Simulation summary

Task: estimate the rev-vdW-DF2 result for the band of the antisymmetric Si-H stretch of SiH3 bonded to Si (one mode per cell) at the reacting site after the step Si2H6(g) → SiH3* + SiH3* (at two bonded surface atoms (bare Si and bare Ge)) on otherwise hydrogen-covered silicon (110) face (cell area 1.3 nm²) (remark: the product may have lower forms).
Answer: mean length of the bonds involved in the stretch 1.499 Å